{"formula": "reaction Ru(chd)(CO)3* + O* → Ru(cyclo[CH2CHCHCHCHCH])(CO)3* + OH* on Ru(10-15)", "case": "chd: 1,3-cyclohexadiene", "xc": "rev-vdW-DF2", "remark": "the barrier may be far too high, as the path may not begin at the reactant's lowest pose", "C-H distance in the transition state (breaking bond) [Å]": 1.39, "H-O distance in the transition state (forming bond) [Å]": 1.22, "magnitude of the transition state's imaginary frequency (rigid slab) [cm-1]": 1523, "net Bader charge on the adsorbate in the transition state [e]": -2.18, "zero-point correction to the forward barrier [eV]": -0.19}